{"compound": "α-quartz SiO2(10-10) with 7.6 vicinal silanols per nm²", "system": "reaction O-H* + SiMe3(NMe2) → O-SiMe3* + HNMe2 (first ligand exchange), 1.31 nm² slab cell", "method": "HSE06-D3(BJ)//r2SCAN+rVV10", "remark": "not checked against measurements; other bonds change too", "reaction energy from separated reactants to separated products [eV]": -0.83, "reaction energy from separated reactants to adsorbed products, before desorption [eV]": -1.83, "ΔE_des of the gaseous product [eV]": 1.00}
{"compound": "bare Ge(100) showing the p(2×2) buckled-dimer structure", "system": "reaction MoO2Cl* → MoO2* + Cl* (further dissociation; following MoO2Cl2 → MoO2Cl* + Cl*; the grafted Mo is bonded to three Ge of the surface), 1.28 nm² slab cell", "method": "rev-vdW-DF2//r2SCAN+rVV10", "remark": "not checked against measurements", "energy of reaction [eV]": 0.75}
{"compound": "cyclo[C(CHCH)CHCHCHCHCH]_ads → cyclo[C(CCH)CHCHCHCHCH]_ads + H_ads at the molybdenum (110) surface", "method": "RPBE//rev-vdW-DF2", "remark": "not checked against measurements", "ΔEr (each adsorbed species calculated separately) [eV]": -0.62}
{"compound": "CHCH(CH)O(ads) → CHCH(C)O(ads) + H(ads) on the Ir(211) surface", "method": "r2SCAN+rVV10//rev-vdW-DF2", "remark": "not checked against measurements", "ΔEr (each adsorbed species calculated separately) [eV]": -0.14}
{"compound": "decomposition of chemisorbed or physisorbed HCN to surface-bound CN and H on N/Ti-terminated TiN(100)", "method": "r2SCAN+rVV10//rev-vdW-DF2", "remark": "not checked against measurements", "ΔEr (each adsorbed species calculated separately) [eV]": -0.14}
{"compound": "reaction RuCp2* + O* → Ru(Cp)* + cyclo[CH(O)CHCHCHCH]* on Ru(10-11)", "method": "rev-vdW-DF2", "remark": "this method puts whole depositions too far uphill", "ΔEr (each adsorbed species calculated separately) [eV]": -1.79}
{"compound": "decomposition of chemisorbed or physisorbed IrF3 to surface-bound IrF2 and F on Al/Ir-terminated IrAl(110)", "method": "r2SCAN+rVV10//rev-vdW-DF2", "remark": "this method puts whole depositions too far uphill", "ΔEr (each adsorbed species calculated separately) [eV]": 0.09}
{"compound": "the reaction CH3CH(CH3)NH2* → CH3C(CH3)NH2* + H* on Rh(111)", "method": "rev-vdW-DF2", "remark": "not checked against measurements", "ΔEr (each adsorbed species calculated separately) [eV]": -0.11}
{"compound": "amorphous Si3N4, surface groups: 4.3 NH2/nm² + 4.3 NH/nm²", "system": "reaction N-H* + Ru(tmm)(CO)3 → N-Ru(CO)3(tmm·H)* (Ru(tmm)(CO)3 = tricarbonyl(trimethylenemethane)ruthenium) at a full inhibitor layer of butanoic acid (bound by nPrCOOH + NH2* → C4H7O2* + NH3; 4.3 per nm²), less one molecule per cell,, lateral cell area: 1.16 nm²", "method": "rev-vdW-DF2//r2SCAN+rVV10", "remark": "not checked against measurements; its edge-sharing tetrahedra may be unusually reactive; one patch of a glass that a learned potential made; the slab has a lower form", "ΔE_rxn (separated reactants → adsorbed products) [eV]": 1.57}
{"compound": "bare Cu(111)", "system": "reaction Ru(EtCp)2 → C14H17Ru* + H* (by C-H scission; Ru(EtCp)2 = bis(ethylcyclopentadienyl)ruthenium) at a full inhibitor layer of HCOOH (bound by HCOOH → CHO2* + ½ H2; 6.7 per nm²), less one molecule per cell,, 1.48 nm² cell", "method": "r2SCAN+rVV10", "remark": "not checked against measurements", "ΔE_rxn (separated reactants → adsorbed products) [eV]": 0.40}
{"compound": "Si36F8O68 model of FSG (SiOF) containing 7 atom % F", "system": "reaction Si-F + HCl → Si-Cl + HF of one molecule with one Si-F bond, cleavage of one 1.58 Å bond chosen for a low-lying transition state, the Si under attack having one F neighbor at 1.58 Å and three O at 1.60, 1.61 and 1.61 Å, the leaving F bonded to 1 Si", "method": "r2SCAN+rVV10", "remark": "this method missed its lab check on reaction energies; the glass is a bond-switching model", "reaction energy ΔE (from the isolated molecule and bare glass, byproduct released as gas, negative if favorable) [eV]": 0.54}
{"compound": "decomposition of chemisorbed or physisorbed CH2NH2 to surface-bound CH2NH and H on Co/Si-terminated CoSi2(110)", "method": "r2SCAN+rVV10//rev-vdW-DF2", "remark": "not checked against measurements", "ΔEr (each adsorbed species calculated separately) [eV]": -0.03}
{"compound": "bare (-111) surface of monoclinic HfO2", "system": "etch step SOCl2(g) → Cl (on 1 Hf) + SOCl (on 2 Hf and 1 O) (SOCl2 breaking its S-Cl bond), lateral cell area of 1.31 nm²", "method": "ωB97M-V//r2SCAN+rVV10", "remark": "not checked against measurements", "reaction energy from the separated reactants to the product [eV]": -3.11}
{"compound": "H-terminated Si(110) except at the reaction site", "system": "reaction SnCl4(g) → SnCl3* + Cl* (dissociative adsorption) at two bonded surface atoms (bare Si and bare Si), 1.25 nm² slab cell", "method": "RPBE//r2SCAN+rVV10", "remark": "not checked against measurements", "reaction energy relative to the separated reactants [eV]": -1.89}
{"compound": "reaction Co(tmeda)* → Co* + tmeda* on Co/Si-terminated CoSi(100)", "system": "tmeda: tetramethylethylenediamine", "method": "optB88-vdW//rev-vdW-DF2", "remark": "this method puts whole depositions too far uphill", "ΔEr (each adsorbed species calculated separately) [eV]": 0.31}
{"compound": "amorphous Al2O3 with 7.2 OH per nm²", "system": "reaction O-H* + SiH4 → O-SiH3* + H2, 1.11 nm² cell", "method": "HSE06-D3(BJ)//r2SCAN+rVV10", "remark": "not checked against measurements; one patch of a glass that a learned potential made; other bonds change too; the slab has a lower form", "ΔE_rxn (separated reactants → adsorbed products) [eV]": -0.75, "reaction energy from the separated reactants to the separated products [eV]": -0.61, "gaseous product desorption energy [eV]": 0.14}
{"compound": "O atom transfer from adsorbed HCO to the Si-terminated (112) surface of tetragonal MoSi2, leaving CH*", "method": "RPBE//rev-vdW-DF2", "remark": "not checked against measurements; the surface itself rearranges", "ΔEr (each adsorbed species calculated separately) [eV]": -1.24}
{"compound": "clean Co(0001)", "system": "reaction HfCl4 → HfCl3* + Cl* at a full inhibitor layer of aniline (bound by aniline → C6H6N* + ½ H2; 2.0 per nm²), less one molecule per cell,, lateral cell area: 1.47 nm²", "method": "rev-vdW-DF2//r2SCAN+rVV10", "remark": "not checked against measurements", "ΔE_rxn (separated reactants → adsorbed products) [eV]": -2.16}